Simulation summary

With RPBE at r2SCAN's lattice, we obtain for the complex formed by Ge on the Ga site and P on the N site in hexagonal gallium mononitride (Cs geometry, charge q = +1) a d(P–Ge) at the defect of 2.176 angstrom.